Compound & Space group & System & Functional & Result \\
\hline
rhombohedral ordered CaInSb0.75As0.25 & R3m, No. 160 & - & DFT-PBEsol & formation energy -0.6 eV per atom \\
(010)-oriented monoclinic ordered Sc0.5Al0.5N surface & C2/m, No. 12 & 7.6 Å thick film & HSE03 & electron affinity 2.7 eV \\